NiPtIr2 [Cmcm] was studied in optB88-vdW (remark: doubtful: it includes the strain energy of another functional's geometry), where its E − E(I-4m2) equals 81.62 meV atom⁻¹.